At the PBE level, ordered AlP0.25As0.5Sb0.25 (Pm, monoclinic) (remark: doubtful) shows an electron effective mass m* of 0.16 m₀.
At the r2SCAN+D3(BJ) level, ZnSn3O4 (I4mm, tetragonal) (uniaxial strain ∥ [001]: +2%) shows an electron effective mass m* of 0.36 m₀.
According to PBEsol, Ga2AlAs3 (Imm2, orthorhombic) (+1.5% equibiaxial strain in (001)) has an electron effective mass m* of 0.05 m₀.
According to r2SCAN, LuInO3 (R-3c, rhombohedral) has an electron effective mass m* of 0.31 m₀.
According to LAK, Hf2SiN4 (I-42d, tetragonal) has an electron effective mass m* of 0.58 m₀.
At the PBE level, PtP2SnSe6 (C2, monoclinic) shows an electron effective mass m* of 0.54 m₀.
According to revPBE, Pb3Zr2O7 (I4/mmm, tetragonal) (at a pressure of 6 GPa) has an electron effective mass m* of 0.42 m₀.
At the LDA level, MoSeTe (P6_3mc, hexagonal) shows an electron effective mass m* of 0.48 m₀.
At the PBEsol level, ordered Sn0.5Si0.25Ge0.25O2 (Immm, orthorhombic) shows an electron effective mass m* of 0.23 m₀.
At the AM05 level, ferroelectric LiNbO3 (uniaxial strain ∥ [1-100]: -1%) (remark: doubtful) shows an electron effective mass m* of 1.09 m₀.
At the PBE level, HfTiZr2O8 (I-42m) shows an electron effective mass m* of 3.04 m₀.
According to PBE, Ba2Hf2N3Cl3 (P-4m2, tetragonal) (remark: doubtful: the gap is so narrow that the bands may be inverted) has an electron effective mass m* of 0.46 m₀.